Computed values

Within rVV10, Si2SSe3 (space group C2/m, #12) (C2/m order with 0% unlike pairs) is found to have a formation enthalpy of -0.43 eV per atom.

TaPt7 (space group I4/mmm, #139) was studied in PET-OMat-S (machine-learned potential), where its formation enthalpy equals -0.41 eV per atom.